First-principles data

ωB97X-D3(BJ) run on gaseous BF2(OH2)⁺, singlet, cation of: aquadifluoroboron finished: net Hirshfeld charge on the B atom = 0.54 e, partial charge per F atom (Hirshfeld) = -0.07 e, Hirshfeld charge on the aqua ligand = 0.59 e
ωB97X-D3(BJ) run on gaseous B(iPr)Cl2, name: dichloro(isopropyl)borane finished: net Hirshfeld charge on the B atom = 0.17 e, q_Hirshfeld(iPr) = -0.03 e, partial charge per Cl atom (Hirshfeld) = -0.08 e
ωB97X-D3(BJ) run on gaseous BH3(NH3), name: amminetrihydridoboron finished: net Hirshfeld charge on the B atom = -0.09 e, Hirshfeld charge of each terminal hydrogen attached directly to the central boron = -0.11 e, net charge on the ammine ligand from Hirshfeld population analysis = 0.41 e
ωB97X-D3(BJ) run on gaseous BEt, name: ethylboron finished: net Hirshfeld charge on the B atom = 0.00 e, Hirshfeld charge on the ethyl group = 0.00 e
ωB97X-D3(BJ) run on gaseous BH3(NCMe)⁻, doublet, anion of: (acetonitrile)trihydridoboron finished: net Hirshfeld charge on the B atom = -0.13 e, Hirshfeld charge of each terminal hydrogen attached directly to the central boron = -0.14 e, Hirshfeld charge on the acetonitrile ligand = -0.45 e, Hirshfeld atomic spin population of boron = 0.05, Hirshfeld ρs per terminal H at the central B = 0, Hirshfeld spin population on the acetonitrile ligand = 0.93
ωB97X-D3(BJ) run on gaseous BMe3(AsH3)⁻, doublet, in loosely held pieces, anion of: (arsine)trimethylboron finished: net Hirshfeld charge on the B atom = -0.03 e, Hirshfeld atomic spin population of boron = 0.14
ωB97X-D3(BJ) run on gaseous BMe2(CH2tBu), name: dimethyl(neopentyl)borane finished: net Hirshfeld charge on the B atom = 0.19 e, q_Hirshfeld per Me ligand = -0.07 e, Hirshfeld charge on the neopentyl ligand = -0.05 e
ωB97X-D3(BJ) run on gaseous B(vinyl)3⁻, doublet, anion of: trivinylborane finished: net Hirshfeld charge on the B atom = -0.01 e, Hirshfeld charge on each vinyl ligand = -0.33 e, Hirshfeld atomic spin population of boron = 0.30, Hirshfeld spin population on each vinyl ligand = 0.23
ωB97X-D3(BJ) run on gaseous BH3(PMe3)⁺, doublet, cation of: trihydrido(trimethylphosphine)boron finished: net Hirshfeld charge on the B atom = 0.04 e, lowest Hirshfeld charge on a terminal H atom bonded to the central B = -0.02 e, most positive charge from Hirshfeld population analysis for a terminal hydrogen attached to the boron centre = 0.11 e, Hirshfeld charge on the trimethylphosphine ligand = 0.77 e, Hirshfeld atomic spin population of boron = 0.50, minimum Hirshfeld Nα − Nβ for one terminal H on the central B = 0.02
ωB97X-D3(BJ) run on gaseous BBr3(OMe2), name: tribromo(dimethyl ether)boron finished: net Hirshfeld charge on the B atom = 0.06 e, minimum Hirshfeld charge on a single Br atom = -0.15 e, most positive bromine Hirshfeld atomic charge = -0.13 e, Hirshfeld charge on the dimethyl ether ligand = 0.36 e
ωB97X-D3(BJ) run on gaseous BMe2(NMe3), name: dimethyl(trimethylamine)boron finished: net Hirshfeld charge on the B atom = -0.06 e, q_Hirshfeld per Me ligand = -0.16 e, Hirshfeld charge on the trimethylamine ligand = 0.38 e, Hirshfeld atomic spin population of boron = 0.63, Hirshfeld ρs per Me ligand = 0.11, Hirshfeld spin population on the trimethylamine ligand = 0.16
ωB97X-D3(BJ) run on gaseous BMe(OiPr)⁻, singlet, anion of: isopropoxo(methyl)boron finished: net Hirshfeld charge on the B atom = -0.36 e, sum of Hirshfeld atomic charges over the CH3 ligand = -0.29 e, isopropoxide ligand charge (Hirshfeld) = -0.35 e
ωB97X-D3(BJ) run on gaseous BHEt⁻, singlet, anion of: ethylhydridoboron (remark: a ground state's spin is unsure) finished: net Hirshfeld charge on the B atom = -0.47 e, q_Hirshfeld(terminal H on central B) = -0.15 e, Hirshfeld charge on the ethyl group = -0.38 e
ωB97X-D3(BJ) run on gaseous B(SiH3)⁺, doublet, cation of: (silyl)boron finished: net Hirshfeld charge on the B atom = 0.52 e, total charge of the silyl moiety in the Hirshfeld scheme = 0.48 e, Hirshfeld atomic spin population of boron = 0.78, Hirshfeld spin population on the SiH₃ ligand = 0.22
ωB97X-D3(BJ) run on gaseous BF3(py), name: trifluoro(pyridine)boron finished: net Hirshfeld charge on the B atom = 0.23 e, partial charge per F atom (Hirshfeld) = -0.21 e, Hirshfeld charge on the pyridine ligand = 0.43 e
ωB97X-D3(BJ) run on gaseous BHEt, name: ethylhydridoboron finished: net Hirshfeld charge on the B atom = 0.10 e, q_Hirshfeld(terminal H on central B) = -0.06 e, Hirshfeld charge on the ethyl group = -0.05 e, Hirshfeld atomic spin population of boron = 0.79, Hirshfeld spin density on the terminal H of the central B atom = 0.07, ethyl ligand spin population from Hirshfeld analysis = 0.15